DFT results

compound, space group, case, functional, remark, me* [m_0], observed
LuLiCs2Cl6, R-3m, -1.2% strain applied along the [11-20] axis, DFT (PBE), -, 1.18, -
zinc-blende AlAs, F-43m, "+2.4% uniaxial strain along [001], other dimensions held", SCAN, -, 0.32, unstrained AlAs (F-43m): electron mass = 0.71 m_e (low temperature)
HgMgSeTe, P3m1, -, WC, -, 0.05, -
K2LiSbI6, Fm-3m, -, DFT (LDA), -, 0.32, -
HfTi3O8, Immm, -0.75% uniaxial strain along [010], DFT (r2SCAN), doubtful, 1.11, -
TiZrO4, P21, -, DFT (LDA), doubtful, 1.81, -
TaGaBa2O6, P4/mmm, -, DFT (PBE), doubtful, 0.44, -
Zn2MgS3, Imm2, -, DFT (PBEsol), -, 0.20, -
Bi4PO4I, C2/m, biaxially strained by +1.5% in the (001) plane, revPBE+D3(BJ), -, 0.14, -
GaAlO3, R3c, -, DFT (PBE), -, 0.32, -
MoW3S2Se6, P3m1, biaxially strained by -0.8% in the (0001) plane, GLLB-SC, -, 0.71, -
CaCd2As2, P-3m1, -1.5% biaxial strain in the (0001) plane, DFT (r2SCAN), -, 0.08, -